Simulation summary

Calculations on CuAu2Pd5 (I4/mmm, No. 139) with EAM (force field) yield an elastic constant C44 of 64.11 GPa and a Poisson's ratio (Hill average) of 0.386. With HSE06, we obtain for Cd5STe4(100) (I-4m2, No. 119) (9.0 Å film) a mean distance to the nearest neighbour of 2.706 Å, a distance between the film's outermost nuclei of 8.021 Å and a shortest distance between two atoms of 2.494 Å. With r2SCAN, we obtain for BaLi2SiTe4(100) (I-42m, No. 121) (3.7 Å film) a theoretical smallest direct gap of 1.985 eV. With r2SCAN, we obtain for Nb6Co5Rh (C2/m) a density of 9.297 g/cm³, a mean distance to the nearest neighbour of 2.608 Å, a lattice constant a of 9.382 Å, a lattice constant b of 5.520 Å, a lattice constant c of 7.167 Å and a β of the conventional cell of 113.2 °. Calculations on Nb2Te3(010) (C2/m, No. 12) (3.6 Å film) with HSE06 yield a theoretical band gap of 0.64 eV. With r2SCAN, we obtain for fluorite-type cobalt disilicide a density of states within about 0.4 eV of the Fermi level of 0.360 states/eV per atom. Calculations on Sn3Au2(10-11) (R-3c, No. 167) (8.8 Å film) with r2SCAN+SOC (remark: doubtful: it includes the strain energy of another functional's geometry) yield a surface energy of 0.50 J/m2. Calculations on Ag on the Mg site (Ag(Mg)) in half-Heusler NiMgSb (F-43m, No. 216) (1 in 8) with BLYP yield a density of states within about 0.4 eV of the Fermi level of 0.511 states/eV per atom. Calculations on Mn4GeS8 (F-43m, No. 216) with SevenNet-0 (machine-learned potential) yield a bulk modulus of 50 GPa. Calculations on GaAl5In2B2P10 (Cm, No. 8) with PBEsol (remark: doubtful: the gap is so narrow that the bands may be inverted) yield a mean electron effective mass of 0.18 m_e. With r2SCAN50, we obtain for Cl on the Br site (Cl(Br)) in NaO2Br (P21/c, No. 14) (25% Cl) a theoretical widest gap near the Fermi level of 7.044 eV and a theoretical gap between filled and empty levels of 7.044 eV. With PBEsol+DMFT, we obtain for NiVLaP2 (I-4m2, No. 119) a largest lasting moment of a d shell in the paramagnet of 0.699 μB and a largest instantaneous moment of a d shell of 1.965 μB.